Computed values

Q: What does PBEsol give for Sc2GeSiO7 (Cm)?
A: The mean interatomic distance between scandium and its 6 nearest neighbouring atoms is 2.120 Å.

Task: estimate the r2SCAN result for ZrGe2Si3N8 (R-3m) (remark: doubtful: it includes the strain energy of another functional's geometry).
Answer: ΔE_mix vs. R-3m Ge3Si3N8 and R-3m Zr3Si3N8 89.17 meV atom⁻¹

Task: estimate the PBE result for alumotantite (aluminum orthotantalate).
Answer: calculated largest E_g near the Fermi energy 3.290 eV and calculated highest occupied to lowest unoccupied eigenvalue gap 3.290 eV

Q: What does r2SCAN give for Mg on the In site (site 2 of 5) in In5As2Sb3 (R3m) (20% Mg substitution) (remark: doubtful)?
A: The density of states within about 0.4 eV of the Fermi energy is 0.309 states/eV per atom.

Q: What does PBEsol give for OsPt4 (R-3m)?
A: The density of states within about 0.4 eV of the Fermi energy is 1.132 states/eV per atom.

Q: What does HSE06@PBE give for GeSiO4 (P2/c)?
A: The calculated direct band gap is 5.327 eV.

Task: estimate the PBEsol result for the PtNiSi2(010) surface (Pmc21) (5.9 Å thick film).
Answer: electron work function 4.8 eV

Q: What does LDA (VWN) give for a 2D slab of ScSbSe2Te (R3m) (1-layer)?
A: The calculated direct band gap is 1.293 eV.